Crystal; Space group; System; Theory; Result
orthorhombic YLa₃As₄; Cmmm; lattice parameters set to La₃YSb₄ values; HSE06; lowest ω_opt(Γ) (< 0 if imaginary) 54.74 cm-1
B2 AlRu; -; under biaxial strain of -1.5% in the (110) plane; HSE06; lowest ω_opt(Γ) (< 0 if imaginary) 311.2 cm-1
orthorhombic CoMn; Pmma; -; HSE06; lowest ω_opt(Γ) (< 0 if imaginary) 161.5 cm-1
Mg2BeS3; Cc; +3% shear strain between [010] and [001]; r2SCAN; "lowest ω_opt(Γ) (< 0 if imaginary) 100.4 cm-1; average high-frequency dielectric constant 4.159; long-wavelength index of refraction (isotropic average) 2.039"
trigonal BaAl₂SiSn; P3m1; -; HSE06; lowest ω_opt(Γ) (< 0 if imaginary) 38.98 cm-1
monoclinic KRbP₂F₈; C2; lattice parameters set to RbKAs₂F₈ values; r2SCAN; "lowest ω_opt(Γ) (< 0 if imaginary) 39.26 cm-1; average high-frequency dielectric constant 2.014; long-wavelength index of refraction (isotropic average) 1.419"
trigonal Zn₄CdTe₅; P3m1; (0001) in-plane biaxial strain of +2%, no out-of-plane cell relaxation; r2SCAN; "lowest ω_opt(Γ) (< 0 if imaginary) 15.82 cm-1; average high-frequency dielectric constant 7.688; long-wavelength index of refraction (isotropic average) 2.773"
orthorhombic In₅P₄Sb; Imm2; -; MACE-MPA-0 (machine-learned potential); lowest ω_opt(Γ) (< 0 if imaginary) 42.70 cm-1
InGaN2; Pmn21; -; PBEsol; "lowest ω_opt(Γ) (< 0 if imaginary) 94.79 cm-1; lattice thermal conductivity (κ_xx + κ_yy + κ_zz)/3 at 300 K 65.67 W/mK; lattice thermal conductivity (κ_xx + κ_yy + κ_zz)/3 at 300 K with one isotope per element 69.73 W/mK"
YPdZn; Cmcm; -; PBEsol; "lowest ω_opt(Γ) (< 0 if imaginary) 88.86 cm-1; electron-phonon coupling constant λ 0.323; electron mean free path λ (300 K) 7.931 nm"
cubic PdAu₄La; F4̄3m; -; PBEsol; "lowest ω_opt(Γ) (< 0 if imaginary) 41.89 cm-1; electron-phonon coupling constant λ 0.593; electron mean free path λ (300 K) 4.366 nm"
TaSi; Pnma; -1% uniaxial strain along [001]; r2SCAN; lowest ω_opt(Γ) (< 0 if imaginary) 103.9 cm-1
cubic Zn₄OTe₃; P4̄3m; -; PET-OMAD-S (machine-learned potential); lowest ω_opt(Γ) (< 0 if imaginary) 64.11 cm-1
V7Cr; I4/mmm; -; r2SCAN; lowest ω_opt(Γ) (< 0 if imaginary) 148.2 cm-1
Pd6CuAu2Zn3; Cmmm; at 20 GPa; HSE06; lowest ω_opt(Γ) (< 0 if imaginary) 87.71 cm-1
orthorhombic Mo₃Nb; Immm; at p = 8 GPa; HSE06; lowest ω_opt(Γ) (< 0 if imaginary) 191.2 cm-1